With r²SCAN-D4//ωB97X-D3(BJ), we obtain for the gas-phase formation of Nb(SiH₃)(CH₃)₂Cl₂ and CH₄ from Nb(CH₃)₃Cl₂ and SiH₄ by silylation (remark: not checked against measurements) a ΔH‡(298 K) relative to separated reactants on the singlet surface of 99.3 kJ/mol. With PW6B95-D3(BJ)//ωB97X-D3(BJ), we obtain for the gas-phase proton-transfer reaction RhCl₃ + HCOOH → Rh(HCOO)Cl₂ + HCl (remark: the same calculation in ωB97M-V missed its lab check on activation energies; a ground state's spin is unsure) a ΔH‡(298 K) relative to separated reactants on the triplet surface of -12.2 kJ/mol. With CCSD(T)//ωB97X-D3(BJ), we obtain for the gas-phase ligand exchange VOCl3 + Al(CH3)3 → VO(CH3)Cl2 + Al(CH3)2Cl (remark: not checked against measurements; its basis overbinds saddles with such heavy atoms, so the barrier is probably too low) a ΔH‡(298 K) relative to separated reactants on the singlet surface of -24.5 kJ/mol. Calculations on the gas-phase oxidative addition Ir(MeCp) + CH3OH → IrH(CH3O)(MeCp) with r²SCAN-D4//ωB97X-D3(BJ) (remark: the same calculation in ωB97M-V missed its lab check on activation energies; strong spin-orbit coupling is left out) yield a ΔH‡(298 K) relative to separated reactants on the singlet surface of -85.1 kJ/mol. With CCSD(T)//PBE0-D3(BJ), we obtain for the gas-phase reaction Al(CH3CH(CH2)CH3)2(dmap) → AlH(CH3CH(CH2)CH3)(dmap) + CH3C(CH2)CH3 (dmap: 1-dimethylamino-2-propoxide) (remark: the same calculation in ωB97M-V missed its lab check on main-group barriers) an activation enthalpy at 298 K (one step) of 177.7 kJ/mol. With ωB97M(2)//PBE0-D3(BJ), we obtain for the gas-phase reaction SeH(OiPr) → SeH(OH) + propene (remark: not checked against measurements) an enthalpy of activation at 298 K (one step) of 237.9 kJ/mol. Calculations on the gas-phase reaction AlHMe2 + H2O → AlMe2(OH) + H2 with ωB97M-V//PBE0-D3(BJ) (remark: not checked against measurements; the reactants first form a complex; the barrier from the reactants' complex may be much higher) yield a ΔH‡ (298 K), one step, relative to separated reactants of -24.8 kJ/mol, a ΔG^‡ at 298 K, 1 bar for one step, referenced to isolated reactants of 20 kJ/mol, a ΔG^‡ at 500 K, 1 bar for one step, referenced to isolated reactants of 50 kJ/mol and a ΔG^‡ at 700 K, 1 bar for one step, referenced to isolated reactants of 79 kJ/mol. Calculations on the gas-phase reaction Hf(MeCp)2Me(OMe) + NH3 → Hf(MeCp)Me(NH2)(OMe) + MeCpH with PBE0-D3(BJ) (remark: not checked against measurements; the barrier from the reactants' complex may be much higher) yield a ΔH‡ (298 K), one step, relative to separated reactants of 118.3 kJ/mol and an entropy change from separated reactants to the transition state of one step (298 K, 1 bar) of -145 J/(mol K). Calculations on the gas-phase ligand substitution of TaI₅ with SiH₃N(CH₃)₂, giving Ta(N(CH₃)₂)I4 and releasing SiH₃I with PBE0-D3(BJ)//ωB97X-D3(BJ) (remark: not checked against measurements) yield a ΔH‡(298 K) relative to separated reactants on the singlet surface of 29.6 kJ/mol. Calculations on the gas-phase reaction Zr(N(CH3)2)4 → Zr(CH3NCH2)(N(CH3)2)2 + HN(CH3)2 with r²SCAN+rVV10//PBE0-D3(BJ) (remark: the same calculation in ωB97M-V missed its lab check on main-group barriers; the saddle lies below the separated products) yield an activation enthalpy at 298 K (one step) of 135.2 kJ/mol. Calculations on the gas-phase reaction Al(C2H5)2(dmap) → Al(CH3N(CH2)CH2CH(CH3)O)(C2H5) + C2H6 (dmap: 1-dimethylamino-2-propoxide) with RPBE//PBE0-D3(BJ) (remark: the same calculation in ωB97M-V missed its lab check on main-group barriers) yield an activation enthalpy at 298 K (one step) of 196.9 kJ/mol. Calculations on the gas-phase reaction Si(CH3)3(N(CH3)2) + SiH(OSiH3)3 → Si(CH3)3(Si(OSiH3)3) + HN(CH3)2 (second reactant: a molecular model of a hydride; surface modeled: silica) with ωB97M-V//ωB97X-D3(BJ) (remark: not checked against measurements) yield a ΔH‡(298 K) relative to separated reactants on the singlet surface of 182.6 kJ/mol.